{"formula": "Si0.5Ge0.5(100), with OH on each dimer's Si and H on its Ge, on alternate sides of the row", "case": "band of the Hf-O stretch of O bonded to Hf and Si (mixed with the motion of the slab's own bonds; one mode per cell) at the reacting site after the step O-H* + Hf(NMe2)4 → O-Hf(NMe2)3* + HNMe2, 1.2 nm² cell", "xc": "r2SCAN+rVV10", "remark": "one random arrangement of the alloy; the product may have lower forms", "wave number (harmonic) [cm-1]": 453, "harmonic wavenumber with deuterium substituted for hydrogen [cm-1]": 452}
{"formula": "α-cristobalite SiO₂(101) surface with 4.9 single silanol groups per nm²", "case": "gain peak (mostly the O-H stretch of weakly hydrogen-bonded OH bonded to Si; the higher in wavenumber of 2 such) in the infrared difference spectrum (after less before, reacting groups only, field normal to the surface, 20 cm-1 line width) of the step O-H* + HfCp2Me2 → O-Hf(C5H5)2Me* + CH4, 1.6 nm² surface cell", "xc": "r2SCAN+rVV10", "remark": "such values missed their lab check in r2SCAN+rVV10; the product may have lower forms", "wave number (harmonic) [cm-1]": 3727}